Computed values

r²SCAN gives Ta on the Ti site at the (011) twin boundary in C54 TiSi2 (one solute atom per 1.13 nm², with a the shortest axis and c the longest) (remark: not checked against measurements) an E_seg,min (from a substitutional site in bulk TiSi2, negative if bound) of 0.07 eV.